First-principles data

Q: What does r²SCAN give for LiPd4Be3 (Im-3m)?
A: The B0 is 165 GPa.

Q: What does r²SCAN+U give for Sr2CrTiO6 (Fm-3m)?
A: The B0 is 189 GPa.

Q: What does r²SCAN give for Fe2MnV4 (I4/mmm)?
A: The B0 is 114 GPa.

Q: What does r²SCAN give for L10-ordered AuFe?
A: The B0 is 159 GPa.

Task: estimate the r²SCAN+rVV10 result for BiCuSe2 (P3m1).
Answer: B0 68 GPa

Task: estimate the r²SCAN result for Mg3ZnO4 (I4/mmm).
Answer: B0 173 GPa

Task: estimate the r²SCAN result for LaRhSb (Pnma).
Answer: B0 98 GPa

Task: estimate the r²SCAN result for SiTi3 (I-4).
Answer: B0 130 GPa